Compound, Symmetry, Case, Functional, Total magnetic moment per atom [μ_B/atom]
PtNi3O6, R3, +2% biaxial strain in the (0001) plane, r²SCAN, 0.00